Calculated properties

| crystal | space group | system | functional | result |
|---|---|---|---|---|
| BiVO4 | Pbcn | (010) surface, 11.9 Å film | HSE06 | surface energy 0.21 J m-2 |
| TaWN | P3m1, #156 | - | r2SCAN | E$_{form}$ -0.37 eV per atom |
| CrRh$_3$ | Pm-3m, #221 | (111)-oriented surface, 8.6 Å slab | PBEsol | surface energy 2.54 J m-2 |
| Ba2Sr6Ca | C2/m | - | HSEsol | D(E) averaged from about 0.2 eV below to about 0.2 eV above E$_F$ 1.091 states/eV per atom |